Calculated properties

| Compound | Symmetry | Case | Functional | Remark | Result | experiment |
|---|---|---|---|---|---|---|
| Cd3Zn3S2Se4 | Cm, No. 8 | - | Stillinger-Weber (force field) | - | Voigt–Reuss–Hill shear modulus 34.47 GPa; Hill-averaged Young's modulus 87.93 GPa; ν_VRH 0.275; longitudinal sound speed in the polycrystalline material 4.615 km/s; transverse wave speed cT in a polycrystalline solid 2.569 km/s; Debye temperature from elastic constants 294.5 K | - |
| Ca2CoI6 | P-31m, No. 162 | at a pressure of 1 GPa | MVS | - | net magnetic moment μ 0.33 μ_B/atom | - |
| molybdic anhydride-II | P21/m, No. 11 | under uniaxial strain of -1.5% in the [100] direction | M08-SO | - | theoretical band gap 6.01 eV | unstrained MoO3 (α): band gap 3.0 eV (approximate, reported values vary from 2.7 to 3.2 eV) |
| MgSbTe2Cl | C2/m, No. 12 | - | r²SCAN | - | average volume per atom 31.2 Å^3/atom | - |
| ZrTiO4 | P-421m | +2% uniaxial strain along [001] | rigid-ion Morse (force field) | - | average volume per atom 11.7 Å^3/atom | - |
| RhAuCu4 | Pmmm, No. 47 | - | optPBE-vdW | doubtful: it includes the strain energy of another functional's geometry | formation energy per atom 0.04 eV/atom | - |
| Y3As2Bi | P-3m1, No. 164 | ordered, space group P-3m1, 33% unlike pairs | GGA-PBEsol | - | theoretical band gap 0.00 eV | - |
| Ti2Si2O7 | C2/m, No. 12 | under uniaxial strain of +2.25% in the [010] direction | GGA-PBEsol | - | electronic density of states near the Fermi level (within about 0.4 eV) 0.484 states/eV per atom; spin polarisation in the vicinity of the Fermi level 85.33 %; maximum site-projected spin moment 0.692 Bohr magnetons; elastic strain energy 1.276 meV atom⁻¹; σ (uniaxial, tension positive) 1.115 GPa | - |
| ZnHgV2O7 | C2, No. 5 | ordered, space group C2, 33% unlike pairs | HSE | - | median optical transition energy 7.132 eV | - |
| Au6CuAl2 | C2/m, No. 12 | ε_biax = +3.6% in the (001) plane | EAM (force field) | - | elastic strain energy 12.50 meV atom⁻¹; average in-plane stress (tensile positive) 3.512 GPa | - |
| SnPbMg2Se2Te2 | P3m1 | -2% biaxial strain in the (0001) plane | GGA-PBEsol | - | E_onset (α = 10 μm⁻¹) 1.991 eV; reflectivity at 589 nm 39.43 %; refractive index at a wavelength of 589 nm 4.265; optical constant k at λ = 589 nm 0.667; refractive index at a wavelength of 193 nm 1.358; optical constant k at λ = 193 nm 1.971 | - |
| Zn6SSe2Te3 | Pmm2, No. 25 | - | PET-MAD-S 1.6+D3(BJ) (machine-learned potential) | - | average volume per atom 24.5 Å^3/atom | - |